First-principles data

According to r2SCAN+rVV10, trigonal AgTa2Te4 in P3m1, no. 156 has an average DOS within approximately ±0.2 eV of the Fermi level of 0.566 states/eV per atom. At the r2SCAN meta-GGA level, Ti4AlCN2 in P-6m2 shows an average DOS within approximately ±0.2 eV of the Fermi level of 0.398 states/eV per atom. According to DFT (PBEsol), CsCl-type CdAg (+0.75% biaxial strain in the (001) plane) has an average DOS within approximately ±0.2 eV of the Fermi level of 0.254 states/eV per atom, an average electron speed at the Fermi level of 15.13 10⁵ m/s, an E(ε) − E(0) of 0.697 meV atom⁻¹ and a ⟨σ_∥⟩ (tension positive) of 0.601 GPa. At the MS-B86bl level, Sn2Cd2SeTe3 in R-3m shows an average DOS within approximately ±0.2 eV of the Fermi level of 0.153 states/eV per atom. At the r2SCAN meta-GGA level, orthorhombic CoHf5 in Cmmm, no. 65 shows an average DOS within approximately ±0.2 eV of the Fermi level of 1.204 states/eV per atom. According to r2SCAN+SOC, BaRu2SiP in I4mm (-3% uniaxial strain along [001]) has an average DOS within approximately ±0.2 eV of the Fermi level of 0.392 states/eV per atom, an E(ε) − E(0) of 3.309 meV atom⁻¹ and a uniaxial stress (tension positive) of -1.886 GPa. At the r2SCAN meta-GGA level, hexagonal AlPtZr in P-62m, no. 189 (-1% uniaxial strain along [1-100]) (remark: doubtful: the average over energy may be far from the value at the Fermi level itself, and can even change the other way) shows an average DOS within approximately ±0.2 eV of the Fermi level of 0.635 states/eV per atom. According to r2SCAN meta-GGA, WTaMoCo5 in Cm (on the lattice of WTaMoRu5) (remark: doubtful) has an average DOS within approximately ±0.2 eV of the Fermi level of 0.609 states/eV per atom, a spin polarisation near the Fermi level of 32.98 % and a max. atomic spin moment m_s of 2.037 μB. At the HSEsol level, CaLaAuZn in F-43m shows an average DOS within approximately ±0.2 eV of the Fermi level of 0.542 states/eV per atom and an average electron speed at the Fermi level of 4.841 10⁵ m/s. According to AM05, Sr6AgIn in I4/mmm (-1.5% uniaxial strain along [110]) has an average DOS within approximately ±0.2 eV of the Fermi level of 0.954 states/eV per atom. According to optB88-vdW, trigonal Cu2SrGeSb2 in P-3m1, no. 164 (+1% biaxial strain in the (0001) plane) has an average DOS within approximately ±0.2 eV of the Fermi level of 0.129 states/eV per atom. At the r2SCAN meta-GGA level, trigonal AgOsTaO6 in P312, no. 149 (-2% biaxial strain in the (0001) plane) shows an average DOS within approximately ±0.2 eV of the Fermi level of 0.249 states/eV per atom, a spin polarisation near the Fermi level of 99.87 %, a max. atomic spin moment m_s of 1.572 μB, an E(ε) − E(0) of 9.119 meV atom⁻¹ and a ⟨σ_∥⟩ (tension positive) of -5.510 GPa. According to HSE06 hybrid DFT, L12 TiPd3 in Pm-3m has an average DOS within approximately ±0.2 eV of the Fermi level of 0.235 states/eV per atom and an average electron speed at the Fermi level of 4.649 10⁵ m/s. According to HSE03+SOC, Au3Ni4In2 in C2/m (-2% biaxial strain in the (001) plane) has an average DOS within approximately ±0.2 eV of the Fermi level of 0.307 states/eV per atom. According to rMS-RPBEl, trigonal ordered SnS1.5Te0.5 in P3m1, no. 156 has an average DOS within approximately ±0.2 eV of the Fermi level of 0.243 states/eV per atom. At the DFT (PBEsol) level, tetragonal CuPdAsO in P4/nmm, no. 129 shows an average DOS within approximately ±0.2 eV of the Fermi level of 0.521 states/eV per atom.